Computed values

Within r²SCAN, Pb_Ga in CaZn₃Ga [I4mm] (1 out of 5) is found to have a ΔE_sub of 0.45 eV. Within r²SCAN, V_Al⁰ in CaMgAl₄ [F4̄3m] (relative to the pure elements, supercell of 48 atoms) (remark: doubtful) is found to have a formation enthalpy of 0.85 eV. In experiments on KF (Fm-3m), the ionisation energy is 10.44 eV (photoelectric threshold). Within HSE, CsCl-type potassium fluoride(110) surface (13.5-Å-thick slab) is found to have an ionization potential of 6.82 eV. Within LDA, ordered CdS₀.₅Se₀.₅(100) surface [Pmmn] (9.7-Å-thick slab) is found to have an electron work function of 5.23 eV. Sr₂CuFeO₃S(100) surface [P4/nmm] (9.6-Å-thick slab) was studied in GGA-PBEsol (remark: doubtful: a reported test of magnetic order or of stability may not show what is said of it), where its net magnetization equals 0.54 μB/atom. Sr₂Au [Pnnm] was studied in SevenNet-l3i5 (machine-learned potential), where its V/N equals 44.0 Å³ per atom. Experiment gives bulk YSi2 (phase not stated) a band gap of 0 eV (metallic, no gap). yttrium disilicide(101̄1) surface [P6/mmm] (10.4-Å-thick slab) was studied in HSE, where its calculated band gap equals 0.00 eV. glaserite-type K₃YbV₂O₈ was studied in optB86b-vdW+U+SOC (remark: doubtful; 4f levels left out), where its calculated largest energy gap near the Fermi level equals 3.559 eV. Within r2SCAN+rVV10, a neutral Ge-on-I antisite (next to 2 Ge) in Cs2GeI4 [I4/mmm] (35-atom cell) is found to have a total magnetic moment per cell of 1 Bohr magnetons and a maximum local spin moment of 0.371 Bohr magnetons. Within GGA-PBEsol, MoPt₅(100) surface [Cmmm] (7.8-Å-thick slab) is found to have a density of states N(E) averaged over approximately EF ± 0.2 eV of 1.025 states/eV per atom. Within LDA, CaMg₂S₃(010) surface [Immm] (10.8-Å-thick slab) is found to have an E_vac − E_CBM of 2.46 eV. Within r²SCAN, BaCaPt(100) surface [P4/nmm] (9.4-Å-thick slab) is found to have an electron work function of 2.51 eV. Within HSE, BaSr8MgLa2 [Imm2] is found to have a density of states N(E) averaged over approximately EF ± 0.4 eV of 1.286 states/eV per atom. Cr substituting for Lu in M-type LuTaO4 [C2/c] (1 in 4) was studied in BLYP, where its total magnetic moment per cell equals 3 Bohr magnetons and its maximum local spin moment equals 2.808 Bohr magnetons. In_Ge in BeCdGeO₄ [I4̄] (1 out of 5) was studied in optPBE-vdW, where its total magnetic moment per cell equals 1 Bohr magnetons and its maximum local spin moment equals 0.144 Bohr magnetons. Ba₂Y₂Ge₂O [I4/mmm] was studied in SevenNet-0 (machine-learned potential), where its bulk modulus B0 equals 46 GPa. ZrNbS₃Te [Cm] was studied in rev-vdW-DF2, where its V/N equals 22.6 Å³ per atom. TaAgPt3 [Cm] was studied in EAM (force field), where its shear modulus (VRH average) equals 27.13 GPa, its Young's modulus E in the Hill approximation equals 77.34 GPa, its highest Γ-point phonon frequency of the simulation cell equals 173.7 cm⁻¹, its ν (Hill average) equals 0.426, its polycrystalline longitudinal sound velocity equals 3.385 km s⁻¹ and its speed of sound (shear waves, polycrystal) equals 1.218 km s⁻¹. Zn_Mn in SrMn₂F₆ [C2/m] (1 out of 8) was studied in r²SCAN (remark: not the ground state), where its calculated largest energy gap near the Fermi level equals 2.578 eV and its calculated energy of the lowest unoccupied state relative to the highest occupied state equals 2.578 eV. Within HSE03, Mg₃La₄Co₂(110) surface [P2/m] (13.2-Å-thick slab) is found to have an electron work function of 2.79 eV. The (100) surface of NbRuAu [Cmcm] (7.6 Å film) was studied in HSE (remark: doubtful: it includes the strain energy of another functional's geometry), where its E_surf equals 2.27 J/m². Within HSE, Li₃TaNb₂Co₃Al₃ [Cc] (remark: doubtful: the cell isn't fully relaxed) is found to have a V/N of 13.2 Å³ per atom. Within MS-B86bl, LaPt₂Zn₄ [P4₂/mnm] is found to have a density of states N(E) averaged over approximately EF ± 0.4 eV of 0.387 states/eV per atom. Ru₃Ni₂Cu [C2] was studied in r²SCAN, where its V/N equals 12.3 Å³ per atom. Sc_Sr (site 2 of 3) in Sr₃Mn₂FeO₉ [P3m1] (1 out of 9) was studied in r2SCAN-L (remark: doubtful: it includes the strain energy of another functional's geometry), where its ΔE_sub equals -0.94 eV. Within rev-vdW-DF2, Sr2Cu [I4/mmm] (remark: doubtful: it includes the strain energy of another functional's geometry) is found to have a heat of formation of -0.01 eV atom⁻¹. Within WC, WVO₄(010) surface [Pbcn] (16.6-Å-thick slab) (remark: not the ground state) is found to have a density of states N(E) averaged over approximately EF ± 0.2 eV of 0.432 states/eV per atom, a spin polarisation in the vicinity of the Fermi level of 43.22 % and a maximum local spin moment of 2.404 Bohr magnetons. ZrNbGa [P4/nmm] was studied in r²SCAN, where its lattice parameter a equals 3.860 Å, its lattice constant c equals 7.621 Å, its crystal density equals 7.425 g/cc, its average nearest-neighbor distance ⟨dNN⟩ equals 2.783 Å and its shortest interatomic distance d_min equals 2.729 Å. Experiment gives undoped Sc2S3 (Fddd) a band gap of 2.8 eV. La_Sc (site 2 of 2) in scandium(III) sulfide [Fddd] (La doping level: 12.5%) was studied in r2SCAN+rVV10, where its calculated largest energy gap near the Fermi level equals 1.462 eV and its calculated energy of the lowest unoccupied state relative to the highest occupied state equals 1.462 eV. Ti₂Pt [I4/mmm] was studied in r²SCAN, where its density of states N(E) averaged over approximately EF ± 0.2 eV equals 0.538 states/eV per atom and its Fermi-surface average of vF equals 5.235 10⁵ m/s. Mg_In (site 5 of 5) in In₅SnSb₃Te [P1] (1 out of 15) was studied in r²SCAN, where its ΔE_sub equals -0.10 eV. Fe₂PtNi(112̄0) surface [R3̄m] (3.9-Å-thick slab) was studied in HSE12s, where its density of states N(E) averaged over approximately EF ± 0.2 eV equals 0.220 states/eV per atom, its spin polarisation in the vicinity of the Fermi level equals 37.95 % and its maximum local spin moment equals 3.473 Bohr magnetons.